Calculated properties

At the ωB97M-V/SMD//B3LYP-D4 with no outer waters level, Co(C4H4NO2)(H2O)5⁺ (aq) (octahedral, quartet, ligand bound by 1 amide N; ligand, in any protonation state: succinimidate) shows a highest occupied molecular orbital (HOMO) energy of -9.913 eV, a LUMO energy (may be a diffuse state) of 0.513 eV, a solvation energy from a continuum solvent model of -328.7 kJ mol⁻¹ and a total dipole moment (COM origin) of 10.83 D.

According to ωB97M-V/SMD//B3LYP-D4 with no outer waters, [Au(NH3)(OH)(H2O)2]²⁺ in aqueous solution (square-planar geometry, singlet state) has a highest occupied molecular orbital (HOMO) energy of -11.526 eV, a LUMO energy (may be a diffuse state) of -1.707 eV, a solvation energy from a continuum solvent model of -1008.4 kJ mol⁻¹ and a total dipole moment (COM origin) of 8.50 D.

At the ωB97M-V/SMD//B3LYP-D4 with no outer waters level, Pd(C3H4N2)(OH)(H2O)2⁺ (aq) (square planar, singlet, ligand bound by 1 ring N, protonated at ring N; ligand, in any protonation state: pyrazole) shows a highest occupied molecular orbital (HOMO) energy of -9.663 eV, a LUMO energy (may be a diffuse state) of 0.069 eV, a solvation energy from a continuum solvent model of -292.2 kJ mol⁻¹ and a total dipole moment (COM origin) of 7.77 D.

According to ωB97M-V/SMD//B3LYP-D4 with no outer waters, [Y(C2H5O7P2)(OH)(H2O)6]⁻(aq) (dodecahedral, singlet, ligand bound by 1 phosphoryl O, protonated at alcohol O and phosphoryl O; ligand, in any protonation state: 1-hydroxyethane-1,1-diphosphonate) has a highest occupied molecular orbital (HOMO) energy of -9.453 eV, a LUMO energy (may be a diffuse state) of 0.573 eV, a solvation energy from a continuum solvent model of -549.0 kJ mol⁻¹ and a total dipole moment (COM origin) of 31.01 D.

At the ωB97M-V/SMD//B3LYP-D4 with no outer waters level, aqueous [Hf(C3H2O4)(OH)2(H2O)3] (distorted pentagonal bipyramidal, singlet, ligand bound by 2 carboxyl O; ligand, in any protonation state: malonate) shows a highest occupied molecular orbital (HOMO) energy of -10.036 eV, a LUMO energy (may be a diffuse state) of 0.566 eV, a solvation energy from a continuum solvent model of -272.9 kJ mol⁻¹ and an electric dipole moment of 22.39 D.

According to ωB97M-V/SMD//B3LYP-D4 with no outer waters, the aqueous [Zr(C2O4)2(H2O)4] complex (square antiprismatic, singlet, ligand bound by 4 carboxyl O; ligand, in any protonation state: oxalate) has a highest occupied molecular orbital (HOMO) energy of -10.115 eV, a LUMO energy (may be a diffuse state) of 0.262 eV, a solvation energy from a continuum solvent model of -447.2 kJ mol⁻¹ and an electric dipole moment of 34.54 D.

At the ωB97M-V/SMD//B3LYP-D4 with no outer waters level, Pb(OH)(H2O)4⁺ (aq) (roughly square pyramidal, singlet) shows a highest occupied molecular orbital (HOMO) energy of -9.929 eV, a LUMO energy (may be a diffuse state) of 0.627 eV, a solvation energy from a continuum solvent model of -347.3 kJ mol⁻¹ and a total dipole moment (COM origin) of 5.29 D.

According to ωB97M-V/SMD//B3LYP-D4 with no outer waters, CrF(H2O)5⁺ (aq) (octahedral, S = 2) has a highest occupied molecular orbital (HOMO) energy of -7.776 eV, a LUMO energy (may be a diffuse state) of 0.378 eV, a solvation energy from a continuum solvent model of -392.4 kJ mol⁻¹ and a total dipole moment (COM origin) of 14.43 D.

According to ωB97M-V/SMD//B3LYP-D4 with no outer waters, [MoO3(H3SiO4)2(H2O)]²⁻(aq) (distorted octahedral, singlet, ligand bound by 2 O, protonated at O ×6; ligand, in any protonation state: silicate) has a highest occupied molecular orbital (HOMO) energy of -9.724 eV, a LUMO energy (may be a diffuse state) of 0.661 eV, a solvation energy from a continuum solvent model of -824.2 kJ mol⁻¹ and a total dipole moment (COM origin) of 12.65 D.

According to ωB97M-V/SMD//B3LYP-D4 with no outer waters, [CrO2F3]⁻(aq) (trigonal-bipyramidal geometry, singlet state) has a highest occupied molecular orbital (HOMO) energy of -11.878 eV, a LUMO energy (may be a diffuse state) of -1.862 eV, a solvation energy from a continuum solvent model of -221.3 kJ mol⁻¹ and a total dipole moment (COM origin) of 1.71 D.

At the ωB97M-V/SMD//B3LYP-D4 with no outer waters level, the aqueous [OsO4] complex (tetrahedral, S = 0) shows a highest occupied molecular orbital (HOMO) energy of -12.229 eV, a LUMO energy (may be a diffuse state) of -1.746 eV, a solvation energy from a continuum solvent model of -42.8 kJ mol⁻¹ and an electric dipole moment of 0.00 D.

According to ωB97M-V/SMD//B3LYP-D4 with no outer waters, [Si(C2H4NO2)2(OH)3]⁻(aq) (trigonal bipyramidal, singlet, ligand bound by 2 amine N; ligand, in any protonation state: glycinate) has a highest occupied molecular orbital (HOMO) energy of -9.897 eV, a LUMO energy (may be a diffuse state) of 0.776 eV, a solvation energy from a continuum solvent model of -349.3 kJ mol⁻¹ and a total dipole moment (COM origin) of 12.48 D.

According to ωB97M-V/SMD//B3LYP-D4 with no outer waters, [LaF5(OH)]3- in aqueous media (oct., spin mult. 1) has a highest occupied molecular orbital (HOMO) energy of -9.714 eV, a LUMO energy (may be a diffuse state) of 0.777 eV, a solvation energy from a continuum solvent model of -1758.7 kJ mol⁻¹ and a total dipole moment (COM origin) of 2.60 D.

At the ωB97M-V/SMD//B3LYP-D4 with no outer waters level, Zn(C3H6NO2)(H2O)4⁺ (aq) (octahedral, singlet, ligand bound by 1 amine N and 1 carboxyl O; ligand, in any protonation state: β-alaninate) shows a highest occupied molecular orbital (HOMO) energy of -9.901 eV, a LUMO energy (may be a diffuse state) of 0.440 eV, a solvation energy from a continuum solvent model of -427.0 kJ mol⁻¹ and a total dipole moment (COM origin) of 19.63 D.

According to ωB97M-V/SMD//B3LYP-D4 with no outer waters, [MnO4]⁻(aq) (tetrahedral, S = 0) has a highest occupied molecular orbital (HOMO) energy of -10.580 eV, a LUMO energy (may be a diffuse state) of -1.550 eV, a solvation energy from a continuum solvent model of -238.8 kJ mol⁻¹ and a total dipole moment (COM origin) of 0.00 D.

At the ωB97M-V/SMD//B3LYP-D4 with no outer waters level, [FeF2(OH)(H2O)]⁻(aq) (distorted tetrahedral, quintet) shows a highest occupied molecular orbital (HOMO) energy of -7.690 eV, a LUMO energy (may be a diffuse state) of 0.725 eV, a solvation energy from a continuum solvent model of -332.1 kJ mol⁻¹ and a total dipole moment (COM origin) of 8.32 D.

According to ωB97M-V/SMD//B3LYP-D4 with no outer waters, aqueous [Ru(C4H5O4)(OH)(H2O)4]⁺ (octahedral, doublet, ligand bound by 1 carboxyl O, protonated at carboxyl O; ligand, in any protonation state: succinate) has a highest occupied molecular orbital (HOMO) energy of -9.133 eV, a LUMO energy (may be a diffuse state) of -0.507 eV, a solvation energy from a continuum solvent model of -328.3 kJ mol⁻¹ and a total dipole moment (COM origin) of 8.33 D.

According to ωB97M-V/SMD//B3LYP-D4 with no outer waters, aqueous C6H11N3O2²⁺ (singlet, protonated at amine N, carboxyl O and ring N ×2; ligand, in any protonation state: L-histidinate) has a highest occupied molecular orbital (HOMO) energy of -9.946 eV, a LUMO energy (may be a diffuse state) of 0.711 eV, a solvation energy from a continuum solvent model of -863.5 kJ mol⁻¹ and a total dipole moment (COM origin) of 9.39 D.

According to ωB97M-V/SMD//B3LYP-D4 with no outer waters, Al(H3SiO4)(OH)(H2O)4⁺ (aq) (octahedral, singlet, ligand bound by 1 O, protonated at O ×3; ligand, in any protonation state: silicate) has a highest occupied molecular orbital (HOMO) energy of -10.740 eV, a LUMO energy (may be a diffuse state) of 0.378 eV, a solvation energy from a continuum solvent model of -339.2 kJ mol⁻¹ and a total dipole moment (COM origin) of 2.01 D.

According to ωB97M-V/SMD//B3LYP-D4 with no outer waters, [Cr(OH)(H2O)5]²⁺ in aqueous solution (octahedrally coordinated, quartet spin state) has a highest occupied molecular orbital (HOMO) energy of -10.370 eV, a LUMO energy (may be a diffuse state) of 0.119 eV, a solvation energy from a continuum solvent model of -966.4 kJ mol⁻¹ and a total dipole moment (COM origin) of 5.95 D.

At the ωB97M-V/SMD//B3LYP-D4 with no outer waters level, aqueous [TeO2(OH)2]²⁻ (seesaw, singlet) shows a highest occupied molecular orbital (HOMO) energy of -8.732 eV, a LUMO energy (may be a diffuse state) of 1.014 eV, a solvation energy from a continuum solvent model of -965.6 kJ mol⁻¹ and a total dipole moment (COM origin) of 5.02 D.

According to ωB97M-V/SMD//B3LYP-D4 with no outer waters, the aqueous [VO(C2H3O2)(OH)2(H2O)] complex (distorted octahedral, singlet, ligand bound by 2 carboxyl O; ligand, in any protonation state: acetate) has a highest occupied molecular orbital (HOMO) energy of -11.045 eV, a LUMO energy (may be a diffuse state) of -0.535 eV, a solvation energy from a continuum solvent model of -71.0 kJ mol⁻¹ and an electric dipole moment of 2.21 D.

At the ωB97M-V/SMD//B3LYP-D4 with no outer waters level, [Fe(C2H8N2)2(H2O)2]³⁺(aq) (octahedral, doublet, ligand bound by 4 amine N; ligand, in any protonation state: ethylenediamine) shows a highest occupied molecular orbital (HOMO) energy of -11.535 eV, a LUMO energy (may be a diffuse state) of -0.861 eV, a solvation energy from a continuum solvent model of -1779.6 kJ mol⁻¹ and a total dipole moment (COM origin) of 4.74 D.

According to ωB97M-V/SMD//B3LYP-D4 with no outer waters, aqueous [Ni(HO2)2(H2O)4] (octahedral, triplet, ligand bound by 2 O, protonated at O ×2; ligand, in any protonation state: peroxide) has a highest occupied molecular orbital (HOMO) energy of -8.595 eV, a LUMO energy (may be a diffuse state) of 0.682 eV, a solvation energy from a continuum solvent model of -177.5 kJ mol⁻¹ and an electric dipole moment of 6.08 D.